First-principles data

[r2SCAN shifted to the HSE06 gap] SrAgW2O8 (P-1): refractive index at long wavelengths = 2.40, electronic permittivity = 5.75, birefringence at long wavelengths = 0.874, birefringence at 589 nm = 0.584, onset of direct absorption at 1 per μm = 1.89 eV, theoretical onset above band gap = 0.25 eV
[r2SCAN shifted to the HSE06 gap + spin-orbit coupling] BiInS3 (Pnma): refractive index at long wavelengths = 3.04, electronic permittivity = 9.24, refractive index at 589 nm = 3.65, birefringence at long wavelengths = 0.229, birefringence at 589 nm = 0.442, onset of direct absorption at 1 per μm = 2.09 eV
[r2SCAN+rVV10 shifted to the HSE06 gap] CsRbVSe3 (C2/m): refractive index at long wavelengths = 2.11, electronic permittivity = 4.46, refractive index at 589 nm = 2.27, birefringence at long wavelengths = 0.272, birefringence at 589 nm = 0.400, onset of direct absorption at 1 per μm = 2.41 eV
[r2SCAN+rVV10 shifted to the HSE06 gap] C10H11N3OS (P-1): refractive index at long wavelengths = 1.79, electronic permittivity = 3.20, refractive index at 589 nm = 1.84, birefringence at long wavelengths = 0.438, birefringence at 589 nm = 0.502, Abbe number = 20
[r2SCAN+rVV10 shifted to the HSE06 gap] Rb2TcI2Br4 (C2/m): refractive index at long wavelengths = 2.15, electronic permittivity = 4.60, refractive index at 589 nm = 2.40, birefringence at long wavelengths = 0.147, birefringence at 589 nm = 0.261, onset of direct absorption at 1 per μm = 2.54 eV
[r2SCAN shifted to the HSE06 gap] NdBiO4 (P2/c): refractive index at long wavelengths = 2.23, electronic permittivity = 4.98, refractive index at 589 nm = 2.42, birefringence at long wavelengths = 0.072, birefringence at 589 nm = 0.058, onset of direct absorption at 1 per μm = 2.27 eV
[r2SCAN+rVV10 shifted to the HSE06 gap] C9H15F3O3 (P6_3): refractive index at long wavelengths = 1.52, electronic permittivity = 2.31, refractive index at 589 nm = 1.53, birefringence at long wavelengths = 0.001, birefringence at 589 nm = 0.001, Abbe number = 81
[r2SCAN+rVV10 shifted to the HSE06 gap] (H3O)C2O2Cl3·5H2O (P-1): refractive index at long wavelengths = 1.56, electronic permittivity = 2.43, refractive index at 589 nm = 1.57, birefringence at long wavelengths = 0.075, birefringence at 589 nm = 0.080, Abbe number = 60
[r2SCAN+U shifted to the HSE06 gap] Cs3Co(NO2)6 (caesium cobaltinitrite) (Fm-3): refractive index at long wavelengths = 1.74, electronic permittivity = 3.03, refractive index at 589 nm = 1.79, Abbe number = 20, onset of direct absorption at 1 per μm = 4.56 eV, theoretical onset above band gap = 0.03 eV
[r2SCAN+rVV10 shifted to the HSE06 gap] C12H12CdN4O5S (P-1): refractive index at long wavelengths = 1.74, electronic permittivity = 3.02, refractive index at 589 nm = 1.78, birefringence at long wavelengths = 0.202, birefringence at 589 nm = 0.236, Abbe number = 22
[r2SCAN+U shifted to the HSE06 gap] SrCa2CoF8 (P2/m): refractive index at long wavelengths = 1.50, electronic permittivity = 2.25, refractive index at 589 nm = 1.51, birefringence at long wavelengths = 0.007, birefringence at 589 nm = 0.007, Abbe number = 86
[r2SCAN shifted to the HSE06 gap] Sr3MoO6 (C2/m): refractive index at long wavelengths = 2.08, electronic permittivity = 4.33, refractive index at 589 nm = 2.16, birefringence at long wavelengths = 0.038, birefringence at 589 nm = 0.047, Abbe number = 18
[r2SCAN+rVV10 shifted to the HSE06 gap] C15H12N2O2S (P2_1): refractive index at long wavelengths = 1.85, electronic permittivity = 3.43, refractive index at 589 nm = 1.92, birefringence at long wavelengths = 0.283, birefringence at 589 nm = 0.337, Abbe number = 16
[r2SCAN+rVV10 shifted to the HSE06 gap] NaPbCl3 (Cmcm): refractive index at long wavelengths = 1.93, electronic permittivity = 3.72, refractive index at 589 nm = 1.99, birefringence at long wavelengths = 0.030, birefringence at 589 nm = 0.030, Abbe number = 23
[r2SCAN shifted to the HSE06 gap] Na4In3RuO8 (R-3m): refractive index at long wavelengths = 1.95, electronic permittivity = 3.79, refractive index at 589 nm = 2.08, birefringence at long wavelengths = 0.150, birefringence at 589 nm = 0.273, onset of direct absorption at 1 per μm = 2.17 eV
[r2SCAN+rVV10 shifted to the HSE06 gap] ordered Cs0.5Li0.5Cl (C2/c): refractive index at long wavelengths = 1.61, electronic permittivity = 2.60, refractive index at 589 nm = 1.63, birefringence at long wavelengths = 0.006, birefringence at 589 nm = 0.006, Abbe number = 51